Calculated properties

According to DFT (r2SCAN), the InOs3Sc4 (210) surface (#123) has an E_surf of 1.88 J/m^2.
At the DFT (r2SCAN) level, the (110) surface of TiSbTe (P4/nmm) shows an E_surf of 0.20 J/m^2.
According to r2SCAN+rVV10, the (110) surface of Zr4Ni4SnGe3 (P-43m) (no spin) has an E_surf of 2.55 J/m^2.
According to r2SCAN+rVV10, the Ga2In12MnMgLiAs16 (010) surface (#42) has an E_surf of 0.71 J/m^2.
At the DFT (r2SCAN) level, the IrFeSi (013) surface (#62) shows an E_surf of 2.15 J/m^2.
According to DFT (r2SCAN), the Ga4CuV2 (210) surface (#127) has an E_surf of 1.63 J/m^2.
At the DFT (r2SCAN) level, the SnGaCo (331) surface (#216) (spin polarisation off) shows an E_surf of 1.19 J/m^2.
According to DFT (r2SCAN), the Ga5Fe (112) surface (#140) has an E_surf of 0.94 J/m^2.
According to r2SCAN+rVV10, the MgAg2SiSe4 (101) surface (#121) (remark: perhaps lowered by a distortion) has an E_surf of 0.47 J/m^2.
At the DFT (r2SCAN) level, the Al9Ga2AuTi4 (111) surface (#139) shows an E_surf of 1.28 J/m^2.
According to DFT (r2SCAN), the AlLaBaO4 (111) surface (#19) has an E_surf of 1.10 J/m^2.
According to DFT (r2SCAN), the AlGa2Sc (10-11) surface (#164) has an E_surf of 1.18 J/m^2.
At the DFT (r2SCAN) level, the (100) surface of PaCo2Ga (Fm-3m) shows an E_surf of 1.33 J/m^2.
At the DFT (r2SCAN) level, the OsHf15O32 (111) surface (#1) shows an E_surf of 1.47 J/m^2.
According to DFT (r2SCAN), the ZnCuTi2Ge2 (103) surface (#31) has an E_surf of 1.49 J/m^2.
At the DFT (r2SCAN) level, the Pt3NiSi4 (210) surface (#6) (spin polarisation off) shows an E_surf of 1.46 J/m^2.
According to DFT (r2SCAN), the BiAg5F8 (110) surface (#119) (remark: may be polar) has an E_surf of 0.49 J/m^2.
At the DFT (r2SCAN) level, the AlLi3O3 (100) surface (#20) shows an E_surf of 0.84 J/m^2.
According to DFT (r2SCAN), the (10-10) surface of LiPb3SiSe4Br3 (P-3) (another cut) has an E_surf of 0.18 J/m^2.
According to r2SCAN+rVV10, the YCsTe4 (001) surface (#125) has an E_surf of 0.35 J/m^2.
According to DFT (r2SCAN), the GaCuBa (110) surface (#198) has an E_surf of 0.75 J/m^2.
According to DFT (r2SCAN), the (0001) surface of K4Mo14N21 (R3) has an E_surf of 0.67 J/m^2.
According to r2SCAN+rVV10, the (21-30) surface of Ca3Mg2Te5 (P63/mmc) has an E_surf of 0.67 J/m^2.
According to DFT (r2SCAN), the Cu3Pt6Ti7N3 (100) surface (#221) has an E_surf of 1.90 J/m^2.